Relaxed structures from a DFT study of an ordered monolayer of the thiol C4H10S (R-SH → RS* + H*, R = butyl, H* on a surface anion) on bare wurtzite ZnO(10-10)

They can include metastable forms, forms that only their symmetry keeps from distorting, and reference structures, such as a clean host or a free molecule. Many lattices were held, and may come from another functional. Learned potentials proposed many of the starting structures, and made any amorphous part.

A slab (8 C, 20 H, 24 O, 2 S and 24 Zn atoms), relaxed in rev-vdW-DF2 with the first 24 atoms held:
78
Lattice="9.677 0 0 0 5.1962 0 0 0 36" pbc="T T F"
O 1.611 1.972 1
O 4.837 1.972 1
O 8.062 1.972 1
Zn 1.607 0.163 1.344
Zn 4.833 0.163 1.344
Zn 8.059 0.163 1.344
Zn 3.224 2.578 1.815
Zn 6.45 2.578 1.815
Zn 9.676 2.578 1.815
O 3.22 4.541 1.964
O 6.446 4.541 1.964
O 9.671 4.541 1.964
O 0.003 1.941 3.765
O 3.228 1.941 3.765
O 6.454 1.941 3.765
Zn -0.001 5.179 3.878
Zn 3.225 5.179 3.878
Zn 6.45 5.179 3.878
Zn 1.616 2.556 4.675
Zn 4.841 2.556 4.675
Zn 8.067 2.556 4.675
O 1.612 4.53 4.758
O 4.838 4.53 4.758
O 8.064 4.53 4.758
O 1.575 1.944 6.585
O 4.86 1.939 6.591
O 8.076 1.949 6.611
Zn 1.608 5.162 6.646
Zn 8.065 5.162 6.649
Zn 4.852 5.15 6.654
Zn 3.21 2.536 7.513
Zn 6.466 2.536 7.6
Zn 9.674 2.546 7.631
O 0.001 4.54 7.622
O 3.22 4.522 7.576
O 6.468 4.529 7.617
O 3.173 1.894 9.376
O 6.439 1.921 9.513
O 9.668 1.967 9.541
Zn 3.306 5.123 9.472
Zn 6.385 5.129 9.516
Zn 9.675 5.193 9.467
Zn 4.749 2.609 10.265
O 1.6 4.462 10.418
O 8.076 4.463 10.434
O 4.836 4.487 10.452
Zn 1.611 2.444 10.599
Zn 8.017 2.448 10.645
H 1.768 4.944 11.286
H 8.122 4.967 11.317
H 5.847 0.584 12.251
S 2.676 1.473 12.332
S 8.13 1.418 12.645
C 6.389 1.008 13.113
H 5.874 1.933 13.419
H 0.642 5.049 13.68
H 0.96 2.349 13.827
H 4.504 4.277 13.786
C 1.799 1.649 13.944
H 7.008 4.308 13.94
C 6.41 5.187 14.252
C 1.306 0.295 14.445
H 2.163 4.803 14.559
H 2.52 2.095 14.651
C 5.007 4.731 14.661
H 4.403 0.419 14.937
H 6.932 0.425 15.126
H 9.079 3.757 15.489
H 9.359 1.088 15.62
H 5.629 2.847 15.578
C 0.536 0.403 15.764
C 5.037 3.744 15.828
H 4.023 3.41 16.105
C 0.037 4.239 16.252
H 1.181 0.865 16.535
H 0.879 3.559 16.459
H 5.494 4.201 16.722
H 9.121 4.33 17.175
